YScIn₂N₄ (yttrium scandium indium nitride) in No. 11, (010) face, slab thickness = 6.6 Å by r²SCAN+SOC (remark: doubtful: it includes the strain energy of another functional's geometry) => surface energy σ 2.04 J m⁻²
MgPt2Ni in I4/mmm, (100) surface, 5.9 Å film by SevenNet-l3i5 (machine-learned potential) => surface energy σ 1.68 J m⁻²
intermetallic Nb₅W₂ (100) surface in No. 139, slab thickness = 4.8 Å by PET-OMat-S (machine-learned potential) => surface energy σ 2.61 J m⁻²
elpasolite CrF₆NaRb₂ (110) surface, slab thickness = 8.9 Å by PBEsol => surface energy σ 0.46 J m⁻²
Hf₂NiC (hafnium nickel carbide) in No. 63, (001) face, slab thickness = 10.1 Å by PET-OMat-S (machine-learned potential) => surface energy σ 2.28 J m⁻²
intermetallic Y₂CoZn (110) surface in No. 225, slab thickness = 7.2 Å by r²SCAN+rVV10 (remark: doubtful: it includes the strain energy of another functional's geometry) => surface energy σ 1.40 J m⁻²
intermetallic HgBi₂ (0001) surface in No. 164, slab thickness = 10.7 Å by PET-MAD-S 1.6 (machine-learned potential) => surface energy σ 0.90 J m⁻²
intermetallic Ta₃W (0001) surface in No. 166, slab thickness = 5.6 Å by r²SCAN+SOC (remark: doubtful: it includes the strain energy of another functional's geometry) => surface energy σ 3.19 J m⁻²
Nb2RhCo2 in P4/mbm, (100) surface, 13.5 Å film by BEEF-vdW (remark: doubtful: it includes the strain energy of another functional's geometry) => surface energy σ 2.67 J m⁻²
intermetallic Sc₅Al₃ (100) surface in No. 139, slab thickness = 4.3 Å by r²SCAN+rVV10 => surface energy σ 1.32 J m⁻²
Pd₃Sb₂ (palladium antimonide) in No. 72, (010) face, slab thickness = 21.7 Å by PBEsol => surface energy σ 0.70 J m⁻²
Sr₃Ti₂O₆ (strontium titanium oxide) in No. 139, (101) face, slab thickness = 7.6 Å by r2SCAN => surface energy σ 1.04 J m⁻²